First-principles data

Formula, Case, Method, Remark, Result
α-cristobalite SiO₂(101) slab with single (Q3) silanols at a coverage of 4.9 nm⁻², "N atom (in C5H9N2, which has no bond to the surface; bonded to 3 C; one of 2 alike) of reacted 1,3-dimethylimidazol-2-ylidene (turned into C5H9N2 (with H from the slab, with no bond to the surface)), coverage 0.61 × 10¹⁴ cm⁻²", r2SCAN ΔSCF on r2SCAN+rVV10 geometries, "its lab check passed, but had no case like this; other products may be lower", N 1s XPS binding energy referred to the vacuum level of the surface before adsorption and calibrated to a single measured peak 407.70 eV
β-Si3N4(0001) with 6.0 NH2 and 6.0 NH per nm², "surface N atom (bonded to 2 H and Si, and to Hf of the adsorbate; donating an H bond to N; 0.1 Å above the adsorbate-free surface's top heavy atom) beside intact adsorbed Hf(OiPr)4, coverage 0.67 per nm²", r2SCAN ΔSCF on r2SCAN+rVV10 geometries, "its lab check passed, but had no case like this", N 1s XPS binding energy referred to the vacuum level of the surface before adsorption and calibrated to a single measured peak 402.47 eV; ΔBE(N 1s) vs. the substrate peak 2.05 eV; initial-state part of BE(N 1s) − BE(substrate N 1s) 1.37 eV; core-hole screening contribution to the N 1s BE shift relative to the substrate signal 0.68 eV